perovskite LuCrO₃, under biaxial strain of +3% in the (001) plane by r²SCAN (remark: not the ground state) → theoretical band gap 2.13 eV